Calculated properties

Formula & Space group & System & Method & Remark & Result \\
\hline
BiSb3Se3Te3 & Cm & Br substituting for Se (next to 6 Sb), 1 in 9 & PBE+D3(BJ) & doubtful & net spin magnetisation per cell 0.030 Bohr magnetons; largest atomic spin magnetic moment 0.002 Bohr magnetons \\
FeSbAs & Pmn21 & - & SevenNet-l3i5 (machine-learned potential) & - & cell volume per atom 17.7 A^3/atom \\
InGaNSb & R3m & (11-20) slab, 7.8 Å film & MACE-MPA-0 (machine-learned potential) & - & E_surf 0.29 J m-2 \\
Hf2ZrTi2N5 & C2/m & - & DFT-r2SCAN & - & unit-cell parameter a 9.904 Å; length of lattice vector b 4.448 Å; cell length c 7.004 Å; mass per unit volume 9.308 g/cc; average distance from each atom to its closest neighbor 2.181 Å; β (conventional cell) 134.8 ° \\